DFT results

When a-SnGeInOx (Sn:Ge:In = 55:25:20) is calculated with r2SCAN+rVV10 (remark: a learned potential made the glass), the density is 6.126 g/cm³, the Young's modulus is 111 GPa, the mean coordination of the cations is 5.45, the mean bond length is 2.030 Å and the formation energy is -1.74 eV/atom.
When a-AlTaLaOx (Al:Ta:La = 47:33:20) is calculated with r2SCAN+rVV10 (remark: a learned potential made the glass), the density is 5.769 g/cm³, the Young's modulus is 106 GPa, the mean coordination of the cations is 5.46, the mean bond length is 2.053 Å and the formation energy is -3.27 eV/atom.
When Co–Fe–B metallic glass (67 at.% Co, 20 at.% Fe and 13 at.% B) is calculated with r²SCAN (remark: a learned potential made the glass), the density is 8.299 g/cm³, the mean coordination is 12.3, the mean bond length is 2.456 Å and the formation energy is 0.0441 eV/atom.
When a-TiAlZrSiOx (Ti:Al:Zr:Si = 59:18:18:5) is calculated with r2SCAN+rVV10 (remark: a learned potential made the glass), the density is 3.983 g/cm³, the Young's modulus is 119 GPa, the mean coordination of the cations is 5.51, the mean bond length is 1.951 Å and the formation energy is -3.31 eV/atom.
When a-SiAlSrOx (Si:Al:Sr = 57:26:17) is calculated with a learned potential, the density is 2.778 g/cm³, the number density is 69.36 atoms/nm³ and the mean coordination of the cations is 4.547.
We ran r2SCAN+rVV10 on a-Ge–As–Te–S (14 at.% Ge, 23 at.% As, 23 at.% Te and 40 at.% S) (remark: a learned potential made the glass) and found that its density is 3.928 g/cm³, its Young's modulus is 18.6 GPa, its mean coordination is 2.53, its mean bond length is 2.398 Å and its formation energy is -0.0913 eV/atom.
We ran r²SCAN on Fe–Ti–B metallic glass (56 at.% Fe, 20 at.% Ti and 24 at.% B) (remark: a learned potential made the glass) and found that its density is 6.478 g/cm³, its mean coordination is 11.9, its mean bond length is 2.513 Å and its formation energy is -0.120 eV/atom.
When a-InZrGaOx (In:Zr:Ga = 69:16:15) is calculated with r2SCAN+rVV10 (remark: a learned potential made the glass), the density is 6.433 g/cm³, the Young's modulus is 111 GPa, the mean coordination of the cations is 5.57, the mean bond length is 2.123 Å and the formation energy is -2.16 eV/atom.
When amorphous titanium hafnium oxide (Ti0.78Hf0.22O2) is calculated with r2SCAN+rVV10 (remark: a learned potential made the glass), the density is 5.293 g/cm³, the Young's modulus is 130 GPa, the mean coordination of the cations is 5.88, the mean bond length is 1.985 Å and the formation energy is -3.40 eV/atom.
We ran r²SCAN on Mo–Al–Si metallic glass (63 at.% Mo, 10 at.% Al and 27 at.% Si) (remark: a learned potential made the glass) and found that its density is 7.829 g/cm³, its mean coordination is 12.3, its mean bond length is 2.790 Å and its formation energy is -0.0748 eV/atom.
We ran r2SCAN+rVV10 on amorphous La89Si11 oxynitride with 42% N (remark: a learned potential made the glass) and found that its density is 6.007 g/cm³, its Young's modulus is 75.0 GPa, its mean coordination of the cations is 5.67, its mean bond length is 2.430 Å and its formation energy is -2.64 eV/atom.
We ran r2SCAN+rVV10 on a-SiTaZrTiOx (Si:Ta:Zr:Ti = 27:27:24:22) (remark: a learned potential made the glass) and found that its density is 4.943 g/cm³, its Young's modulus is 95.3 GPa, its mean coordination of the cations is 5.27, its mean bond length is 1.928 Å and its formation energy is -3.18 eV/atom.
We ran r2SCAN+rVV10 on amorphous Sb38Ge23Se39 (remark: a learned potential made the glass) and found that its density is 5.275 g/cm³, its Young's modulus is 25.3 GPa, its mean coordination is 2.90, its mean bond length is 2.625 Å and its formation energy is -0.0549 eV/atom.
We ran r2SCAN+rVV10 on a-ZnGaAlSnOx (Zn:Ga:Al:Sn = 35:32:22:11) (remark: a learned potential made the glass) and found that its density is 5.114 g/cm³, its Young's modulus is 119 GPa, its mean coordination of the cations is 4.63, its mean bond length is 1.931 Å and its formation energy is -2.12 eV/atom.
We ran r2SCAN+rVV10 on amorphous silicon zirconium oxide (Si0.91Zr0.09O2) (remark: a learned potential made the glass) and found that its density is 2.441 g/cm³, its Young's modulus is 67.6 GPa, its mean coordination of the cations is 4.12, its mean bond length is 1.667 Å and its formation energy is -3.02 eV/atom.
We ran r2SCAN+rVV10 on a-Zn-Sn-O (cation ratio Zn:Sn = 56:44) (remark: a learned potential made the glass) and found that its density is 6.145 g/cm³, its Young's modulus is 110 GPa, its mean coordination of the cations is 4.98, its mean bond length is 2.031 Å and its formation energy is -1.67 eV/atom.